Simulation summary

Formula	Symmetry	Case	Functional	Remark	Formation enthalpy [eV]
AsP3	No. 146	neutral arsenic-on-phosphorus antisite defect (As_P), 36-atom simulation cell, As-rich chemical potentials	PBEsol	-	0.17
AgPdSrBa	No. 216	neutral barium vacancy defect (Vac_Ba), 32-atom supercell, elemental reference states	SOGGA	-	2.12
CuRh4Sc3	No. 166	neutral scandium-on-rhodium antisite defect (Sc_Rh) (14-fold site), 32-atom supercell, elemental reference states	PBEsol	-	1.64
Al3GaN4	P3m1	neutral N vacancy (site 4 of 4), 32-atom cell, from the pure elements	r²SCAN	-	6.54
TlAgNa2F6	No. 146	neutral thallium-on-silver antisite defect (Tl_Ag), 40-atom supercell, elemental reference states	r²SCAN	-	-1.35
MoTaC2	No. 164	neutral tantalum vacancy defect (Vac_Ta), 36-atom supercell, elemental reference states	HSE06	doubtful: it includes the strain energy of another functional's geometry	4.83
Sc7Ge2Te2	No. 44	neutral tellurium-on-germanium antisite defect (Te_Ge), 33-atom supercell, elemental reference states	r2SCAN+SOC	doubtful: it includes the strain energy of another functional's geometry	-0.01
Zn2Cd5S7	No. 8	neutral sulfur vacancy defect (Vac_S) (site 4 of 7), 28-atom supercell, elemental reference states	PBEsol	doubtful: it relaxed to a cell whose proportions differ from the given one's by over 8%	2.56
AlInAg6	No. 148	neutral indium interstitial (In_i), 32-atom supercell, elemental reference states	r2SCAN+SOC	-	0.08
Ag5Pt3	No. 166	neutral platinum vacancy defect (Vac_Pt), 32-atom simulation cell, Pt-rich chemical potentials	PET-MAD-S 1.6 (machine-learned potential)	-	1.36
phosphonium bromide (PH4Br)	No. 129	neutral hydrogen vacancy defect (Vac_H), 48-atom supercell, elemental reference states	LDA	doubtful: it includes the strain energy of another functional's geometry	1.87
CoCrHf	No. 38	neutral hafnium vacancy defect (Vac_Hf) (next to 5 Co, 7 Cr and 4 Hf), 36-atom supercell, elemental reference states	PBEsol	-	3.66
Cr5CsSe8	No. 12	neutral selenium vacancy defect (Vac_Se) (site 4 of 4), 28-atom supercell, elemental reference states	optPBE-vdW	doubtful: it includes the strain energy of another functional's geometry	2.44
Hf6InN	R-3	neutral He interstitial, 32-atom cell, from the pure elements	r²SCAN	-	2.91
Ti2NbSi2C5	No. 156	neutral carbon-on-silicon antisite defect (C_Si) (site 1 of 2), 30-atom supercell, elemental reference states	SG4	doubtful: it includes the strain energy of another functional's geometry	4.38
Ga3Co2Ti3	No. 157	neutral gallium-on-titanium antisite defect (Ga_Ti), 24-atom supercell, elemental reference states	MACE-MPA-0 (machine-learned potential)	-	1.04